Calculated properties

Crystal	Space group	System	Theory	Remark	Result
In2BiSe4	Imma, #74	-	DFT-LDA	doubtful: it includes the strain energy of another functional's geometry	formation energy -0.4 eV/atom
Mo12PtGe3	Pmmm, #47	neutral molybdenum vacancy (site 3 of 5), periodic cell with 32 atoms	r2SCAN meta-GGA	-	density of states within about 0.4 eV of the Fermi level 0.636 states/eV per atom
CsCu2Cl2I(100) slab	P21/m, #11	7.1 Å thick film	r2SCAN meta-GGA	-	ionization energy 4.4 eV
NbW2S3Te3	Cm	sheet, 1 layer	HSE06 hybrid DFT	doubtful: it includes the strain energy of another functional's geometry	formation energy -0.6 eV/atom
MnPdS2	R-3m, #166	-	r2SCAN meta-GGA	doubtful: it relaxed to a cell whose proportions differ from the given one's by over 8%	density of states within about 0.2 eV of the Fermi level 0.377 states/eV per atom; mean Fermi velocity 3.385 10⁵ m/s; spin polarisation near the Fermi level 26.18 %; largest spin moment on one atom 3.323 μB
Hf2Co6B(111) slab	Fm-3m, #225	4.3 Å thick film	PBEsol+SOC	-	density of states within about 0.2 eV of the Fermi level 1.225 states/eV per atom; largest spin moment on one atom 0.896 μB; largest orbital moment on one atom, in size 0.032 μB
KLiZnO2	C2/m, #12	iron atom occupying a zinc lattice site, substituted fraction x = 1/6	DFT (PBEsol)	-	computed widest gap near the Fermi level 1.243 eV; computed gap between filled and empty levels 0.000 eV
Co3Zn	P-6m2, #187	nickel atom occupying a cobalt lattice site (next to 12 Co), 8.33% Ni-doped	DFT (PBEsol)	-	density of states within about 0.4 eV of the Fermi level 0.942 states/eV per atom; spin polarisation near the Fermi level -37.49 %; net spin moment of the cell 15.78 μB; largest spin moment on one atom 1.581 μB
La2ZnPtO6	C2/m, #12	gallium atom occupying a zinc lattice site, substituted fraction x = 1/4	HSE06 hybrid DFT	doubtful	computed widest gap near the Fermi level 1.866 eV; net spin moment of the cell 1 μB; largest spin moment on one atom 0.289 μB
V4AlC2P(11-20) slab	P-6m2, #187	5.9 Å thick film	DFT-LDA	-	density of states within about 0.2 eV of the Fermi level 0.896 states/eV per atom
Ca2Rh6B(111) slab	Fm-3m, #225	4.7 Å thick film	PBEsol+DMFT	-	largest lasting moment of a d shell in the paramagnet 0.164 μB; largest instantaneous moment of a d shell 1.208 μB; mass enhancement of the quasiparticles 1.222
Hf6C5O	C2/m, #12	-	r²SCAN-L	doubtful	density of states within about 0.4 eV of the Fermi level 0.204 states/eV per atom